Computed values

crystal, symmetry, system, functional, remark, result
amorphous Ga-Zn oxide (Ga:Zn = 2:1), -, "Zn atom (bonded to 4 O; 2.90 Å from the defect) at interstitial H (charge -1; as a hydroxyl; nearest metals Ga at 2.3 Å, Zn at 2.4 Å, Ga at 2.5 Å, Ga at 2.5 Å and Zn at 2.7 Å)", LAK on r2SCAN geometries, such values missed their lab check; a learned potential made the glass; metals trap two of the electrons; includes a lasting rearrangement of the glass, ⁶⁷Zn quadrupolar coupling constant C_Q -30.1 MHz
Ag, No. 225, "vacancy-mediated Cd diffusion, on Ag's site, paired with a vacancy of Ag", RPBE on r2SCAN geometries, the same calculation in r2SCAN missed its lab check on differences between solutes, activation energy of diffusion with equilibrium vacancies 1.11 eV; diffusion activation energy at constant vacancy concentration 0.47 eV
WO2Cl2 adsorbed on Si-terminated tetragonal WSi2(112) precovered with 5.6 I per nm², -, 1.24 nm² cell, optB88-vdW//rev-vdW-DF2, the same calculation in rev-vdW-DF2 missed its lab check on clean surfaces; the surface itself rearranges; the layer rearranges into a lower form than its reference; an adsorbed state may be short-lived; it may split as it lands; may include a further rebuilding of the surface, adsorption energy difference from the bare surface (positive if weaker) 1.75 eV
an adlayer of Al(CH3) on Ir(100), -, 1.19 nm² cell, r2SCAN+rVV10//rev-vdW-DF2, not checked against measurements; lies above a mixture of thinner and denser layers in rev-vdW-DF2, "mean energy of formation per adsorbate from Al(s), CH₄(g) and H₂(g) at 3.4 per nm² -2.53 eV; mean energy of formation per adsorbate from Al(s), CH₄(g) and H₂(g) at 5.0 per nm² -2.57 eV"
perovskite superlattice with CaTiO₃ and CaZrO₃ layered parallel to the (110) plane, -, "1 and 1 cation planes in turn, stress-free, space group P21/c, pseudocubic axes a ≤ b", PBEsol, the same calculation in r2SCAN+rVV10 missed its lab check, "soft-mode frequency along the a axis 225 1/cm; soft phonon frequency for polarization along b 196 1/cm; polar soft-mode frequency ωSM along c 125 1/cm; fraction of the a-axis ionic permittivity due to the soft mode 0.48; Δε_soft/ε_ion along b 0.50; soft-mode fraction of the ionic dielectric tensor component ε_ion,cc 0.20"
wurtzite AlN, P63mc, "B on Al's site next to Sc on Al's site, charge +1, Cs symmetry, local vibrational mode: the highest of 2, mainly a stretch of N-B", HSE06 at r2SCAN's lattice, -, harmonic wavenumber ν̃ 1065 1/cm
α-cristobalite SiO₂(101) with a single-silanol density of 4.9 nm⁻², -, "reaction O-H* + Nb(NtBu)(NEt2)3 → O-Nb(NtBu)(NEt2)2* + HNEt2 (first ligand exchange), 1.63 nm² cell", r2SCAN+rVV10, -, "Δμ⊥ per cell after the step vs. the surface before it (positive outward, any gas product removed) 0.71 e Å"
non-crystalline InGaZnO₄, -, "In atom (bonded to 5 O; 3.20 Å from the defect) at an O vacancy holding one H (charge -1; as H on metal; the missing O was bonded to 3 In; nearest metals In at 1.7 Å, In at 1.8 Å, In at 2.2 Å, Zn at 3.1 Å and In at 3.2 Å)", r2SCAN, "such values missed their lab check, which had only other elements; a learned potential made the glass; it may ionize in a larger cell; metals trap two of the electrons, and in HSE06 such forms are almost never as stable as charge +1; the sign means little, as η is near 1", indium-115 quadrupolar coupling C_Q -195 MHz; ηQ 0.96
diamond (C), -, "V(C)-Mg(C) pair, net spin 1 μB at charge +1 and 0 μB at charge 0", HISS, "the spin is unsure; may be a broken-symmetry spin state; from an extrapolated curve; such barriers missed their lab check, and real ones can be far lower", "classical hole-capture energy barrier from the crossing of the configuration-coordinate curves, initial charge 0 0.32 eV"
luzonite Ga3AlAs4, P-43m, "Ag on Al's site, an ordered alloy", r2SCAN, the spin is unsure, unpaired-spin count for q = -1 1; unpaired-spin count for q = -2 0.0; Ag local moment for q = -1 (PAW sphere) 0.14 μ_B
"thermal ALD of Ni₂Si on the Ni-terminated δ-Ni₂Si(100) surface (axes b < a < c), with CpNi(NO) as the first and Si₃H₈ as the second reactant", -, "doses: 10 Pa for 2 s then 100 Pa for 10 s, with 5 s purges", a mean-field microkinetic model on r2SCAN+rVV10//rev-vdW-DF2 (worse than guessing on published processes), "this model missed its lab check; the precursor already loosens a ligand as it lands; the model has no sink for the precursor's carbon, so any that stays limits growth; saturation is unsure, as dense layers rebuild the surface; self-limited growth, off the film's composition", net Ni GPC at 200 °C 6.7 atoms/nm²; net Si GPC at 200 °C 13 atoms/nm²
near-interface P_Si in the HfSiO₄/Si(001) system, -, "3.2 Å into the Si from interface 1, the upper (001) face of Si against HfSiO4", HISS, one site in one model; shallow levels aren't counted, stable charge q for EV ≤ EF ≤ EC of Si 1 e